formula & space group & case & theory & remark & result \\
\hline
Mn$_{6}$Fe$_{3}$CoNi$_{2}$ & Cm, monoclinic & - & DFT-PBEsol & - & D(E) averaged from about 0.4 eV below to about 0.4 eV above E$_{F}$ 1.357 states/eV per atom; spin polarization around the Fermi energy 0.24 %; largest on-site spin moment 0.606 Bohr magnetons; mixing enthalpy with respect to Cm Mn$_{2}$FeNi and Cm Mn$_{2}$FeCo 0.543 meV per atom \\
PtTeSe$_{4}$ & - & Li substitutional on Pt in a sheet, 25% Li doping & DFT-HSE06 & doubtful & E$_{vac}$ − E$_{F}$ 5.49 eV \\